Calculated properties

[r2SCAN+rVV10] Li5Be4Mo8Si12N32 (No. 12): shear modulus μ = 99 GPa, Young's modulus = 243 GPa
[r2SCAN+rVV10] Cu2Al2Te3Se (No. 5): ΔHf = -0.47 eV atom⁻¹
[r²SCAN] Nb4Fe5Ni2Si (No. 12), (100) surface: electron work function = 4.29 eV
[r²SCAN] kagome Fe3Sn2 (R-3m), interstitial H: binding energy (BE) of one additional H atom = -0.09 eV, relaxation volume of one H interstitial = 1.7 Å3, change in the cell's net magnetic moment due to a single hydrogen interstitial = -0.23 μB, net magnetic moment reduction caused by one added H atom = 0.23 μB